Compound	Case	Theory	Remark	Result
fluorinated (001)-oriented m-HfO2 slab with 7.6 bridge-bonded F atoms per nm²	C atom (bonded to 3 H and C; one of 2 alike) of intact adsorbed acetylacetone (enol), coverage 0.95 × 10¹⁴ cm⁻²	r2SCAN ΔSCF on r2SCAN+rVV10 geometries	not checked against measurements; one of several forms of this termination; the surface is metastable, as it has a lower form	core-level C 1s binding-energy shift relative to C bonded to 3 H and C in gaseous Hacac, a mean over 2 such atoms 0.14 eV; initial-state part of the C 1s shift (relative to C bonded to 3 H and C in gaseous Hacac, a mean over 2 such atoms) 1.20 eV; final-state (screening) part of the C 1s shift (relative to C bonded to 3 H and C in gaseous Hacac, a mean over 2 such atoms) -1.06 eV
α-cristobalite SiO2(101) with 4.9 single silanols per nm²	reaction O-H* + SiH3Me → O-SiH2Me* + H2 (first ligand exchange), 1.63 nm² cell	HSE06-D3(BJ)//r2SCAN+rVV10	not checked against measurements	adsorption energy prior to reaction (negative values indicate binding) -0.37 eV; E_rxn (non-interacting reactants to non-interacting products) -0.92 eV; reaction energy from separated reactants to separated products at the most favorable site found -1.07 eV; ΔE_rxn from separated reactants to products still adsorbed on the surface -0.98 eV; desorption energy of the gaseous byproduct 0.06 eV